Calculated properties

HSE06 run on Zn20BeS20 (P1, triclinic) finished: calculated Eg = 2.82 eV
HSE06 run on Ba2NbAs3 (Pnma) finished: calculated Eg = 1.21 eV